Simulation summary

| crystal | space group | system | theory | remark | result |
|---|---|---|---|---|---|
| KLaHfSnO<sub>6</sub> | No. 99 | +3.6% biaxial strain in (001), no Poisson relaxation | PBEsol | - | E<sub>strain</sub> 37.04 meV atom⁻¹; average in-plane stress (σ<sub>xx</sub> + σ<sub>yy</sub>)/2 (tensile > 0) 11.52 GPa |
| indium gallium phosphide (InGa<sub>2</sub>P<sub>3</sub>) | No. 146 | pressurized to 1.5 GPa | TASK | - | electron band mass 0.18 mₑ |
| MgHfSi<sub>2</sub>O<sub>7</sub> | No. 5 | -1.2% (010) biaxial strain | PBE | doubtful | direction-averaged hole mass m<sub>h</sub> (harmonic mean) 2.664 mₑ |
| CsCl-type ruthenium monosilicide | - | - | PBEsol | doubtful | D(E) averaged from about 0.2 eV below to about 0.2 eV above E<sub>F</sub> 0.112 states/eV per atom |
| palladium platinum nickel silicide (PdPtNi<sub>6</sub>Si<sub>8</sub>) | No. 6 | - | GFN1-xTB (tight binding) | doubtful: it relaxed to a cell whose proportions differ from the given one's by over 8% | mean atomic volume 14 Å^3/atom |
| lead titanium tin oxide (Pb<sub>3</sub>Ti<sub>2</sub>SnO<sub>9</sub>) | No. 6 | - | PBE0 | - | computed direct gap E<sub>g</sub>,dir 3.876 eV |
| niobium dioxide | No. 141 | uniaxial strain ∥ [001]: +3%, transverse dimensions constant | PBEsol | - | D(E) averaged from about 0.2 eV below to about 0.2 eV above E<sub>F</sub> 0.261 states/eV per atom; E<sub>strain</sub> 8.145 meV atom⁻¹; longitudinal stress in uniaxial tension (+) or compression (−) 7.727 GPa |
| NbSi<sub>7</sub>C<sub>8</sub> | No. 156 | +3% (0001) biaxial strain | PBEsol | - | lattice parameter a 3.196 Å; c 20.53 Å; density 3.525 g/cm3; average nearest-neighbor distance 1.914 Å; shortest center-to-vertex distance in the Si coordination polyhedron 1.889 Å; distance from Si to its farthest first-shell neighbor 1.942 Å |